DFT results

diffusion Monte Carlo on cohesion (with LDA's fixed nodes) predicts that F9OSSb in Pnma, #62 has a cohesive energy by diffusion Monte Carlo of 3.44 eV per atom.